Calculated properties

| formula | symmetry | case | functional | result |
|---|---|---|---|---|
| hexagonal MgScCu2 | P63/mmc | - | HSE06 | calculated E_gap 0.0 eV |
| tetragonal BeCu2Cl4 | I-42m | - | PBEsol | calculated E_gap 2.2 eV |
| orthorhombic BeGePAs | I212121 | - | HSE06 | calculated E_gap 1.4 eV |
| hexagonal Ga2Sb | P63/mmc | - | HSE06 | volume per atom 22 Å^3/atom |
| rhombohedral PbSnS2 | R3m | - | PBEsol | lowest zone-centre optic mode frequency (negative when imaginary) 50.76 cm-1 |
| MgHfCuIn | Imm2 | - | HSE06 | volume per atom 19 Å^3/atom |
| trigonal ordered W0.25Mo0.75N | P3m1 | - | MS0 | calculated E_gap 0.0 eV |
| orthorhombic TaNbMn | Imma | - | HSE06 | net magnetization 0.6 μ_B/atom |
| tetragonal K2Ba2BiSb | P-4m2 | - | LDA | calculated E_gap 0.9 eV |
| Cd5SSeTe3 | R3m | - | HISS | volume per atom 31 Å^3/atom |
| orthorhombic Ti2VMoN2 | Imm2 | -1% [001] uniaxial strain | r2SCAN | lowest zone-centre optic mode frequency (negative when imaginary) 151.8 cm-1 |
| In2HfBr2I4 | C2/m | - | TM | calculated E_gap 2.0 eV |